Computed values

compound	system	functional	remark	Hf 4f7/2 core-level binding energy (CLBE, from the surface's pre-adsorption vacuum level, aligned to one measured peak) [eV]
aminated monoclinic HfO2(001), with 3.8 bridging NH2 and 3.8 bridging OH per nm²	surface Hf atom (bonded to 5 O and N, and to O of the adsorbate; 1.2 Å below the adsorbate-free surface's top heavy atom) beside intact adsorbed CO2, coverage 0.95 per nm²	PBEsol ΔSCF on r2SCAN+rVV10 geometries	its lab check passed, but had no case like this; the surface is metastable, as it has a lower form; its calibration, in a metal, may not carry over; at best metastable, as a reacted form is lower; less sure for a transition metal in a compound	20.46